DFT results

formula, case, theory, remark, result
"N-substituted 4H-SiC (P63mc, dopant concentration 7.6×10²⁰ cm⁻³, 1.56% of Si positions)", "neutral impurity under periodic boundary conditions, cubic-like (k) site surrounded by 4 C, site-symmetry group m (Cs), cell held at the undoped r2SCAN lattice, without spin-orbit coupling", HSE06 on r²SCAN geometries, "not checked against measurements; another form is close in energy, and other methods may prefer it", ΔEC on doping (host-core aligned) 0.020 eV; spectral weight retained by the conduction band edge 88 %; N character of the CBM 1.0 %; CB edge exchange splitting (minority spin minus majority spin) 0.021 eV
2H-MoTe2 (P63/mmc) doped on the Te site to P/(P + Te) = 6.25% (1.6×10²¹ cm⁻³), "layered bulk crystal, periodic neutral dopants, pristine r2SCAN+rVV10 cell, no SOC", HSE06 on r²SCAN+rVV10 geometries, not checked against measurements; its carriers are neither clearly free nor bound, ΔEC on doping (host-core aligned) 0.100 eV; spectral weight retained by the conduction band edge 91 %; P character of the CBM 0.9 %
"heavily tin-doped 3C-SiC (F-43m, doping concentration 1.8×10²¹ cm⁻³, 3.7% C-site substitution)", "neutral dopants on a regular lattice, r2SCAN cell of the dopant-free crystal, SOC off", LAK on r²SCAN geometries, not checked against measurements, ΔEC on doping (host-core aligned) -0.102 eV; spectral weight retained by the conduction band edge 92 %; Sn character of the CBM 5.0 %
2H-WS2 (P63/mmc) doped on the S site to N/(N + S) = 6.25% (2.3×10²¹ cm⁻³), "layered bulk crystal, periodic neutral dopants, pristine r2SCAN+rVV10 cell, no SOC", HSE06 on r²SCAN+rVV10 geometries, not checked against measurements; its carriers are neither clearly free nor bound, ΔEC on doping (host-core aligned) 0.163 eV; spectral weight retained by the conduction band edge 88 %; N character of the CBM 0.8 %
"InGaZnO4:Y (R3m, 25% substitution on the Zn site, [Y] = 3.1×10²¹ cm⁻³)", "gallium and zinc occupying different crystal layers, neutral dopant superlattice, r2SCAN cell parameters of the undoped host, SOC excluded", LAK on r²SCAN geometries, not checked against measurements, ΔEC on doping (host-core aligned) 0.030 eV; spectral weight retained by the conduction band edge 93 %; Y character of the CBM 3.1 %
"InGaZnO4:Al (R3m, 25% substitution on the Zn site, [Al] = 3.1×10²¹ cm⁻³)", "gallium and zinc occupying different crystal layers, neutral dopant superlattice, r2SCAN cell parameters of the undoped host, SOC excluded", TASK on r²SCAN geometries, not checked against measurements, ΔEC on doping (host-core aligned) -0.171 eV; spectral weight retained by the conduction band edge 99 %; Al character of the CBM 1.3 %
2H-MoSe2 (P63/mmc) doped on the Se site to P/(P + Se) = 6.25% (2.0×10²¹ cm⁻³), "layered bulk crystal, periodic neutral dopants, pristine r2SCAN+rVV10 cell, no SOC", HSE06 on r²SCAN+rVV10 geometries, not checked against measurements; its carriers are neither clearly free nor bound, ΔEC on doping (host-core aligned) 0.077 eV; spectral weight retained by the conduction band edge 95 %; P character of the CBM 0.7 %